First-principles data

We ran HSE on interstitial Ca in CaGeO3 wollastonite [P-1] (remark: further charges may be stable) and found that its transition level ε(2+/0) measured from the VBM is 3.87 eV and its transition level ε(2+/0) measured down from the CBM is 1.62 eV.